{"formula": "a Si vacancy near the interface of SiO2 on the polar faces of 4H-SiC (model 4)", "case": "6.4 Å into the 4H-SiC from interface 2, the C face, (000-1), of 4H-SiC against SiO2, at a site bonded to 4 C", "xc": "TASK", "remark": "one site in one model; the defect moves or rebonds away from this site; a broken-symmetry spin state; the same calculation in HSE06 missed its lab check", "effective electron correlation energy, U_eff, of the defect in charge state +1 [eV]": 0.79, "effective electron correlation energy, U_eff, of the defect in charge state 0 [eV]": -0.82, "effective electron correlation energy, U_eff, of the defect in charge state -1 [eV]": 1.07}
{"formula": "otherwise hydrogen-covered germanium (001)-(2×1) surface", "case": "reaction SnCl2(g) → SnCl2* (addition to dangling bonds; the Sn atom bridges the two sites) at the two atoms of one dimer (bare Ge and bare Ge), cell cross-section 2.56 nm² parallel to the surface", "xc": "HSE06-D3(BJ)//r2SCAN+rVV10 with a ωB97M-V cluster correction", "remark": "not checked against measurements; one of the step's bonds has already formed", "pre-reaction adsorption energy, negative when bound [eV]": -1.94}
{"formula": "amorphous 3:2:1 indium-gallium-zinc oxide", "case": "O atom (bonded to 3 In and 1 Ga; 3.84 Å from the defect) at an O vacancy holding one H (charge -1; as H on metal; the missing O was bonded to 1 In, 1 Ga and 1 Zn; nearest metals In at 1.7 Å, Ga at 1.8 Å, Ga at 2.7 Å, Ga at 3.1 Å and In at 3.7 Å)", "xc": "r2SCAN", "remark": "such values missed their lab check; a learned potential made the glass; metals trap two of the electrons, and in HSE06 such forms are almost never as stable as charge +1; includes a lasting rearrangement of the glass", "¹⁷O C_Q [MHz]": -2.07, "ηQ": 0.65}
{"formula": "amorphous indium-zinc oxide (1:5 In:Zn)", "case": "Zn atom (bonded to 4 O; 2.35 Å from the defect) at interstitial H (charge +1; as a hydroxyl; nearest metals Zn at 2.3 Å, Zn at 2.4 Å, Zn at 2.5 Å, Zn at 2.6 Å and Zn at 3.1 Å)", "xc": "r2SCAN", "remark": "such values missed their lab check; a learned potential made the glass", "C_Q (e²qQ/h) of ⁶⁷Zn [MHz]": 20.0, "ηQ": 0.89}
{"formula": "hydroxyl-covered m-HfO2(-111) with terminal OH at 2.3/nm², bridging OH at 2.3/nm² and H2O at 2.3/nm²", "case": "surface O atom (bonded to O and 3 Hf; 2.5 Å below the adsorbate-free surface's top heavy atom; one of 2 alike) beside reacted XeF2 (split into Xe (with no bond to the surface) and 2 × F (on Hf)), θ = 0.76 nm⁻²", "xc": "r2SCAN ΔSCF on r2SCAN+rVV10 geometries", "remark": "its lab check passed, but had no case like this; other products may be lower", "O 1s CLS in the initial-state approximation, relative to the substrate peak [eV]": 2.33}
{"formula": "dimerized silicon (100)-(2×1) with one Si–H bond per dimer atom", "case": "reaction Si-H* + SiH3(NSi2H6) → Si-NSi2H6* + SiH4 (ligand's swap with surface hydrogen), calculated in a cell of 1.18 square nanometers", "xc": "transition-state theory on HSE06-D3(BJ)//r2SCAN+rVV10", "remark": "not checked against measurements", "base-10 log of the elementary-step rate constant, in s⁻¹, from the adsorbed initial state at 300 °C": -2.6, "base-10 log of the elementary-step rate constant, in s⁻¹, from the adsorbed initial state at 400 °C": -0.6}
{"formula": "hydroxylated α-Al2O3(0001), with 15.3 bridging OH per nm²", "case": "band of the bend of CH bonded to two C and Ru (mixed with the C-C stretch of CH bonded to two C and Ru; the 3rd highest in wavenumber of 5 such; 2 modes per cell) at the reacting site after the step O-H* + RuCp2 → O-Ru(C5H5)* + CpH, 1.4 nm² cell", "xc": "r2SCAN+rVV10", "remark": "such values missed their lab check in r2SCAN+rVV10; the product may have lower forms", "mean harmonic wavenumber weighted by IR intensity [cm⁻¹]": 997, "harmonic wavenumber ν̃ of the deuterated analogue (D instead of H) [cm⁻¹]": 770}
{"formula": "ZnGaInO4", "sg": "P2/m", "case": "N_O–V_In, Ga and Zn ordered in rows, charge -1, spin 1/2, on the In site with 6 O at a mean 2.19 Å and the O site with 1 Ga and 3 In at a mean 2.15 Å, about C1 symmetry, nucleus: Ga with 4 O at 1.83 to 2.09 Å and 1 N at 2.00 Å, 2.0 Å from the atom with the most spin", "xc": "DD-PBE0 on HSE06 geometries", "remark": "this charge is never the stable one", "⁶⁹Ga quadrupolar coupling constant CQ [MHz]": -21.9, "site spin magnetisation (Voronoi-cell integration) [electrons]": 0.000}
{"formula": "zircon (ZrSiO4)", "case": "C_Si defect", "xc": "r2SCAN", "QTAIM charge of the C atom with the defect in the +2 charge state [e]": 2.36, "QTAIM charge of the C atom with the defect in the 0 charge state [e]": 2.07}
{"formula": "Ir(111), with a quarter layer of O in fcc hollows (2×2)", "case": "recoil ejection of IrO from the surface, outward-normal kick to the whole IrO group incl. shared ligands, 9 Ir-Ir and 2 O-Ir bonds to the surface, Ir 1.22 Å below the highest atom, 1.02 nm² cell, 0 K, single trajectory at 9.908 eV recoil", "xc": "r2SCAN molecular dynamics", "restoring force on IrO at 17.04 fs [eV/Å]": 3.68, "restoring force on IrO at 38.04 fs [eV/Å]": 3.56, "restoring force on IrO at 59.04 fs [eV/Å]": 4.10, "restoring force on IrO at 83.04 fs [eV/Å]": 1.19, "restoring force on IrO at 115.93 fs [eV/Å]": 1.96, "restoring force on IrO at 154.93 fs [eV/Å]": 1.28}
{"formula": "AlN", "case": "Sr_Al defect, charge +2, spin 3/2, about Cs symmetry, nucleus: Al with 4 N at 1.85 to 1.94 Å, 1.94 Å from the atom with the most spin, mean of 2 alike", "xc": "r2SCAN on HSE06 geometries", "remark": "the ground state is unsure; the isotropic part lacks core polarization", "²⁷Al isotropic hyperfine coupling constant [MHz]": -6.77, "²⁷Al anisotropic hyperfine constant b (A∥ = a + 2b) [MHz]": 0.22}
{"formula": "amorphous indium-zinc oxide (5:1 In:Zn)", "case": "In atom (bonded to 6 O; 2.62 Å from the defect) at an O vacancy holding two H (charge +2; as one H on metal and a hydroxyl; the missing O was bonded to 2 In and 1 Zn; nearest metals Zn at 1.9 Å, In at 2.3 Å, In at 2.5 Å, Zn at 2.7 Å and In at 3.4 Å)", "xc": "LAK on r2SCAN geometries", "remark": "such values missed their lab check, which had only other elements; a learned potential made the glass", "indium-115 quadrupolar coupling C_Q [MHz]": -318}
{"formula": "cleavage of the Y-O bond in Y(OH)2(H2O)-OSi(OH)3 (a model cluster for Y silicate) by aqueous H3PO4", "case": "3 additional explicit waters, etchant concentration 1 mol/L, via initial coordination of the entering group to the metal", "xc": "r2SCAN-D4/SMD//B3LYP-D4", "remark": "this method missed its lab check; includes the metal's uptake of water; the metal may hold too few waters; forms with a further bridge, which can be much lower, were left out", "ΔG of the product complex vs. separated reactants (25 °C) [kJ mol⁻¹]": -129.4}
{"formula": "second intermediate in the aqueous cleavage of the Si-Si bond of SiF3-Si(SiH3)2GeH3 (a cluster model of SiGe) by HF2⁻", "case": "3 further explicit waters, etchant at 1 mol/L, associative path; at this point: adduct", "xc": "B3LYP-D4/C-PCM", "interatomic distance r(Si-Si) for the bond to the departing group [Å]": 2.412}
{"formula": "amorphous phase of Nb2O5", "case": "reaction Nb-O + HBr → Nb-Br + H-O of one molecule with one Nb-O bond, pristine network before the molecule arrives, at one representative 1.94 Å bond from the attacked Nb in its NbO7 unit to the leaving O, which bridges 2 Nb at 166°", "xc": "r2SCAN+rVV10", "remark": "a learned potential made the glass", "Bader charge on the attacked Nb atom [e]": 2.83, "net atomic charge of the leaving O from Bader analysis [e]": -1.12}
{"formula": "the aqueous cleavage of the Si-C bond of Si(OH)2F-CH2SiH3 (a cluster model of SiC or SiCO) by water (helped by NH3)", "case": "3 further explicit waters, etchant at 1 mol/L, associative path", "xc": "r2SCAN-D4/SMD//B3LYP-D4", "remark": "this method missed its lab check", "Gibbs free energy of the reactant complex relative to the separated reactants at 25 °C [kJ mol⁻¹]": 3.3, "free energy of TS1 (Si–O formation with H transfer) relative to the isolated reactants at 25 °C [kJ mol⁻¹]": 38.4, "ΔG(separated reactants → intermediate adduct) at 25 °C [kJ mol⁻¹]": 23.3, "G_rel(TS2) at 25 °C (Si–C bond rupture and H transfer, separated reactants = 0) [kJ mol⁻¹]": 116.1, "ΔG of the product complex vs. separated reactants (25 °C) [kJ mol⁻¹]": -82.3}